We ran LDA on F on the O site (site 3 of 3) in ZnMg₄O₅ [R3̄m, No. 166] (substituted fraction x = 1/20) (remark: doubtful) and found that its total magnetization of the cell is 0.000 μB and its largest atomic spin magnetic moment is 0.000 μB. We ran r²SCAN on Br on the Se site in a sheet of In₂SeS (substituted fraction x = 1/9) (remark: doubtful) and found that its total magnetization of the cell is 0.500 μB and its largest atomic spin magnetic moment is 0.013 μB. We ran PBEsol on Hg on the Al site (site 1 of 3) in Al₃LuO₆ [R3, No. 146] (substituted fraction x = 1/12) and found that its total magnetization of the cell is 1 μB and its largest atomic spin magnetic moment is 0.130 μB. When vanadium on the Mo site in wolframite-type manganese molybdate (substituted fraction x = 1/4) is calculated with PBEsol+U (remark: doubtful), the total magnetization of the cell is 0.121 μB and the largest atomic spin magnetic moment is 4.149 μB. We ran r2SCAN+rVV10 on N on the O site (1-fold site) in CuPb₂TeO₆ [I4/m, No. 87] (substituted fraction x = 1/30) and found that its total magnetization of the cell is 6 μB and its largest atomic spin magnetic moment is 0.693 μB. When a neutral P self-interstitial in GaInPAs [Cm, No. 8] (36-atom simulation cell) is calculated with r²SCAN, the total magnetization of the cell is 1 μB and the largest atomic spin magnetic moment is 0.171 μB. We ran PBE+D3(BJ) on Pb on the Ga site (site 1 of 3) in GaInSb₂ [P3m1, No. 156] (Pb doping level: 16.7%) (remark: doubtful) and found that its total magnetization of the cell is 0.244 μB and its largest atomic spin magnetic moment is 0.105 μB. When a neutral vacant S site (site 2 of 4) in ZrHf₃S₈ [P3̄m1, No. 164] (36-atom simulation cell) is calculated with r²SCAN (remark: doubtful: the moment doesn't fit the electron count, so bands are partly filled on this k-mesh), the total magnetization of the cell is 1.845 μB and the largest atomic spin magnetic moment is 0.266 μB. We ran revTPSS on N on the O site (4-fold site) in fergusonite yttrium niobate [C2/c, No. 15] (N doping level: 12.5%) and found that its total magnetization of the cell is 1 μB and its largest atomic spin magnetic moment is 0.490 μB. When a neutral vacant Cl site (next to 1 Cd and 2 Zn) in CdZn₃Cl₈ [R3̄m, No. 166] (24-atom simulation cell) is calculated with LDA (remark: doubtful: a missing or small moment may come from starting with too little spin, or none), the total magnetization of the cell is 0.000 μB and the largest atomic spin magnetic moment is 0.000 μB. We ran PBEsol on Mn on the Mo site in MoW₂Si₆ [C222, No. 21] (substituted fraction x = 1/4) and found that its total magnetization of the cell is 1 μB and its largest atomic spin magnetic moment is 1.035 μB. We ran PBEsol on a neutral Zn vacancy in ZnSiO3 [R32] (40-atom cell) (remark: doubtful: the moment doesn't fit the electron count, so bands are partly filled on this k-mesh) and found that its total magnetization of the cell is 1.802 μB and its largest atomic spin magnetic moment is 0.172 μB.